DFT (LDA) predicts that (Sr, F) co-doped anatase TiO2 (1 Sr_Ti + 2 F_O in 16 f.u.) (lowest arrangement found, stress-free, space group P-4m2, the ideal anatase cell's axes a ≤ b, single domain at 0 K and fixed strain) (remark: the same calculation in r2SCAN+rVV10 missed its lab check) has an average static dielectric constant of 37.0, a static κ along the a axis of 43.2, a static dielectric tensor component εbb of 43.2 and a static permittivity εc of 24.7.
DFT-PBEsol predicts that polar o-phase HfO2 with Zr on 75% of cation sites, the dopants occupying neighbouring cation planes one after another, perpendicular to the Pca2_1 c axis (stress-free, Zr24Hf8O64 cell) has a ⟨ε^S⟩, static relative permittivity of 25.3, a clamped static relative permittivity along a (long axis) of 22.0, a κ along b (static, fixed strain) of 27.9 and an ε33^S (static, polar axis c) of 25.9.
r2SCAN+rVV10 with PBEsol's Born charges and ε∞ gives perovskite SrTiO3 with 4 Ba for Sr in 8 formula units (one quasi-random cell, (001) film clamped to the lattice of SrRuO3, space group P42mc, pseudocubic axes a ≤ b, single domain at 0 K and fixed strain) (remark: this method missed its lab check; for one orientation of the dopants; the cell is polar, so this may be a frozen ferroelectric's response; omits the quantum motion that keeps real SrTiO3 non-polar) an average static dielectric constant of 296, a static out-of-plane permittivity of 37.9, a static κ along the a axis of 425, a static dielectric tensor component εbb of 425 and a static permittivity εc of 37.9.
DFT-PBEsol predicts that Ga/Ta co-substituted anatase TiO2 with 2 Ga and 2 Ta on the Ti sublattice per 8 f.u. (lowest arrangement found, stress-free, space group C2/m, the ideal anatase cell's axes a ≤ b, single domain at 0 K and fixed strain) (remark: the same calculation in r2SCAN+rVV10 missed its lab check) has an average static dielectric constant of 32.3, a static κ along the a axis of 39.5, a static dielectric tensor component εbb of 37.7 and a static permittivity εc of 19.8.
DFT (LDA) gives the anatase phase of TiO2 ((001) film clamped to the lattice of SrVO3, space group I41/amd, the ideal anatase cell's axes a ≤ b, single domain at 0 K and fixed strain) (remark: the same calculation in r2SCAN+rVV10 missed its lab check) an average static dielectric constant of 52.6, a static out-of-plane permittivity of 27.2, a static κ along the a axis of 65.3, a static dielectric tensor component εbb of 65.3 and a static permittivity εc of 27.2.
DFT (r2SCAN) gives tetragonal (P42/nmc) ZrO2 with La on 6.25% of the cation sites, Ce on 3.12% of the cation sites and compensating vacancies on 1.56% of the O sites (stress-free, one quasi-random Zr29La2CeO63 cell) (remark: the same calculation in r2SCAN+rVV10 missed its lab check; the tetragonal cell is distorted, and is tetragonal only on average) a ⟨ε^S⟩, static relative permittivity of 47.2, a smallest principal component of the clamped static dielectric tensor of 23.0, a median principal value of the static relative permittivity tensor, constant strain of 47.3 and a highest principal component of the static clamped-strain permittivity of 71.3.
hybrid DFT (HSE06) gives ZrO2 (polar orthorhombic Pca2₁) doped with Ca on 9.38% of the cation sublattice and charge-balanced by vacancies on 4.69% of O sites (stress-free, one quasi-random Zr29Ca3O61 cell) (remark: the polar phase is strongly distorted) a ⟨ε^S⟩, static relative permittivity of 39.5, a clamped static relative permittivity along a (long axis) of 23.7, a κ along b (static, fixed strain) of 27.9 and an ε33^S (static, polar axis c) of 66.8.
r2SCAN+rVV10 predicts that the polar Pca2₁ phase of HfO2 with 6.25 cat.% Ti ((001) film at -1% biaxial strain, one quasi-random Hf30Ti2O64 cell) (remark: not checked against measurements) has a ⟨ε^S⟩, static relative permittivity of 21.9, a low-frequency dielectric constant along the growth direction at constant strain of 22.5, an average high-frequency dielectric constant ε∞ of 4.88, a clamped static relative permittivity along a (long axis) of 19.5, a κ along b (static, fixed strain) of 23.6 and an ε33^S (static, polar axis c) of 22.5.
DFT (LDA) predicts that tetragonal (P42/nmc) ZrO2 co-doped with 3.12 at.% Sr and 3.12 at.% Mo (cation basis) (stress-free, one quasi-random Zr30SrMoO64 cell) (remark: the same calculation in r2SCAN+rVV10 missed its lab check) has a ⟨ε^S⟩, static relative permittivity of 37.2, a smallest principal component of the clamped static dielectric tensor of 24.0, a median principal value of the static relative permittivity tensor, constant strain of 39.9 and a highest principal component of the static clamped-strain permittivity of 47.6.
DFT-PBEsol predicts that ZrO2 (polar orthorhombic Pca2₁) doped with Cd on 9.38% of the cation sublattice and charge-balanced by vacancies on 4.69% of O sites (stress-free, one quasi-random Zr29Cd3O61 cell) (remark: the polar phase is strongly distorted; linear only in small fields) has a ⟨ε^S⟩, static relative permittivity of 33.3, a clamped static relative permittivity along a (long axis) of 26.0, a κ along b (static, fixed strain) of 29.9 and an ε33^S (static, polar axis c) of 44.0.
DFT (r2SCAN) predicts that ZrO2 with the monoclinic P21/c structure, Ga acceptors on 6.25% of the cation sublattice, O-site vacancies (1.56%) providing charge compensation (clamped to the polar phase's (001) plane at +2% biaxial strain, in its own lowest orientation, one quasi-random Zr30Ga2O63 cell) (remark: not checked against measurements) has a ⟨ε^S⟩, static relative permittivity of 19.8, a clamped out-of-plane static permittivity, with the long and twofold axes both in the film plane of 22.1, an average high-frequency dielectric constant ε∞ of 4.76, a smallest principal component of the clamped static dielectric tensor of 16.8, a median principal value of the static relative permittivity tensor, constant strain of 20.1 and a highest principal component of the static clamped-strain permittivity of 22.4.
r2SCAN+rVV10 gives Si:HfO2 (tetragonal P42/nmc, 12.5 cat.% Si, clustered on adjacent cation sites) (stress-free, Hf28Si4O64 cell) (remark: this method missed its lab check; the tetragonal cell is distorted, and is tetragonal only on average) a ⟨ε^S⟩, static relative permittivity of 27.2, a smallest principal component of the clamped static dielectric tensor of 18.6, a median principal value of the static relative permittivity tensor, constant strain of 29.0 and a highest principal component of the static clamped-strain permittivity of 34.1.
DFT (r2SCAN) gives Hf0.5Zr0.5O2 with the monoclinic P21/c structure, Sr acceptors on 6.25% of the cation sublattice, O-site vacancies (3.12%) providing charge compensation (clamped to the polar phase's (001) plane at 0% biaxial strain, in its own lowest orientation, one quasi-random Hf15Zr15Sr2O62 cell) (remark: not checked against measurements) a ⟨ε^S⟩, static relative permittivity of 19.1, a strain-clamped static relative permittivity normal to the film, longest cell axis out of plane and unique twofold axis in plane of 16.4, an average high-frequency dielectric constant ε∞ of 4.61, a smallest principal component of the clamped static dielectric tensor of 16.0, a median principal value of the static relative permittivity tensor, constant strain of 20.4 and a highest principal component of the static clamped-strain permittivity of 20.7.
DFT (LDA) gives perovskite SrTiO3 ((111) film at +0.5% biaxial strain, space group Cc, pseudocubic axes a ≤ b ≤ c, single domain at 0 K and fixed strain) (remark: the same calculation in r2SCAN+rVV10 missed its lab check; a very soft mode makes the permittivity uncertain normal to the film; functionals disagree over twofold along one direction; functionals disagree on how polar it is; the cell is polar, so this may be a frozen ferroelectric's response; omits the quantum motion that keeps real SrTiO3 non-polar) an average static dielectric constant of 980, a static out-of-plane permittivity of 1220, a static κ along the a axis of 1140, a static dielectric tensor component εbb of 900 and a static permittivity εc of 900.
DFT (LDA) predicts that B1 MgO ((111) film at -1% biaxial strain, space group R-3m, pseudocubic axes a ≤ b ≤ c, single domain at 0 K and fixed strain) (remark: not checked against measurements; r2SCAN+rVV10 misses the rise in permittivity seen in real (Be,Mg)O films) has an average static dielectric constant of 9.00, a static out-of-plane permittivity of 9.02, a static κ along the a axis of 9.00, a static dielectric tensor component εbb of 9.00 and a static permittivity εc of 9.00.
DFT (LDA) gives polar orthorhombic (Pca21) ZrO2 with La on 6.25% of the cation sites and compensating vacancies on 1.56% of the O sites ((111) film at +2% biaxial strain, one quasi-random Zr30La2O63 cell) (remark: not checked against measurements) a ⟨ε^S⟩, static relative permittivity of 29.6, a low-frequency dielectric constant along the growth direction at constant strain of 29.1, an average high-frequency dielectric constant ε∞ of 5.44, a clamped static relative permittivity along a (long axis) of 23.6, a κ along b (static, fixed strain) of 30.3 and an ε33^S (static, polar axis c) of 34.8.